Simulation summary

Crystal & Symmetry & Theory & V/N [A^3/atom] \\
\hline
Mn-V-Co-Ga compound MnVCo$_6$Ga$_4$ & C2/m, no. 12 & SevenNet-0 (machine-learned potential) & 12 \\